Computed values

[r2SCAN+rVV10 with independent particles and r2SCAN+rVV10's gap] Rb2AgP [Cmcm]: independent-particle electronic dielectric constant = 6.70, variation of the optical absorption onset with polarisation = 0.41 eV
[an independent-particle absorption spectrum (r2SCAN, shifted to HSE06's gap)] cubic spinel In2CdO4: independent-particle electronic dielectric constant = 3.98, independent-particle birefringence Δn in the long-wavelength limit = 0.000, long-wavelength refractive index (IPA) = 1.99, variation of the optical absorption onset with polarisation = 0.00 eV, computed absorption onset relative to the band gap = 0.41 eV